1. ordered MgSb0.25As1.75 (P1): WC (remark: doubtful) hole mass (harmonic mean over directions) 0.529 m_e